{"formula": "Rb2CuAuI6", "sg": "I4/mmm", "xc": "HSE", "formation energy [eV per atom]": -0.84}
{"formula": "Fe3SiTe2", "sg": "P63/mmc", "xc": "rVV10", "calculated band gap [eV]": 0.00}
{"formula": "monoclinic Na2Li2RhO4", "sg": "C2/m", "xc": "HSE", "largest spin moment on one atom [μB]": 0.641}
{"formula": "CS2", "sg": "Cmce", "case": "at 2 GPa", "xc": "r²SCAN-L", "onset of strong absorption (10 per μm) [eV]": 3.049, "reflectance at 589 nm [%]": 20.51, "refractive index at 589 nm": 2.655, "extinction coefficient at 589 nm": 0.000, "refractive index at 193 nm": 1.427, "extinction coefficient at 193 nm": 0.141}